DFT results

According to HSE06, monoclinic CrYO3 (No. 15) has a calculated least direct gap of 4.45 eV.
According to HSE06, monoclinic AlCoRbCl6 (No. 5) has a calculated least direct gap of 4.43 eV.
According to HSE06, Rb3OBr (Pnma) has a calculated least direct gap of 2.52 eV and a calculated band gap with spin-orbit coupling of 2.38 eV.
At the HSE06 level, tetragonal IrEu2H5 (No. 107) shows a calculated least direct gap of 1.03 eV.
According to HSE06, trigonal BiMgBaH (No. 156) has a calculated least direct gap of 2.28 eV, a calculated band gap with spin-orbit coupling of 1.47 eV and a calculated least direct gap with spin-orbit coupling of 1.80 eV.
According to HSE06, cubic Fr2CdFeC6N6 (No. 225) has a calculated least direct gap of 5.65 eV, a calculated band gap with spin-orbit coupling of 5.42 eV and a calculated least direct gap with spin-orbit coupling of 5.62 eV.
According to HSE06, monoclinic Fe4Mn2BaO11 (No. 9) has a calculated least direct gap of 2.54 eV.
According to HSE06, monoclinic Na5SiP3 (No. 14) has a calculated least direct gap of 2.09 eV and a calculated band gap with spin-orbit coupling of 2.03 eV.
According to HSE06, K2TiW3O12 (R-3m) has a calculated least direct gap of 3.96 eV, a calculated band gap with spin-orbit coupling of 3.73 eV and a calculated least direct gap with spin-orbit coupling of 3.82 eV.
At the HSE06 level, wurtzite-stannite CdCu2GeS4 (No. 31) shows a calculated least direct gap of 1.68 eV and a calculated band gap with spin-orbit coupling of 1.67 eV. In the lab, CdCu2GeS4 (Pmn21) shows a band gap of 2.05 eV (orthorhombic) and a band gap of 2.0 eV (wurtz-stannite, 300 K, average or recommended value).
According to HSE06, cubic Ga2SiF6 (No. 225) has a calculated least direct gap of 5.46 eV and a calculated band gap with spin-orbit coupling of 5.46 eV.
According to HSE06, trigonal Nb2Mn3ZnO9 (No. 158) has a calculated least direct gap of 3.23 eV.
At the HSE06 level, Ba8H2As4O (I4/mmm) shows a calculated least direct gap of 1.22 eV and a calculated band gap with spin-orbit coupling of 1.14 eV.
At the HSE06 level, monoclinic ScFeBa2O5 (No. 11) shows a calculated least direct gap of 4.02 eV.
According to HSE06, C22H12Cl2 (P21/c) has a calculated least direct gap of 1.06 eV and a calculated band gap with spin-orbit coupling of 1.06 eV.
According to HSE06, orthorhombic AmCeSe3 (No. 63) has a calculated least direct gap of 0.66 eV.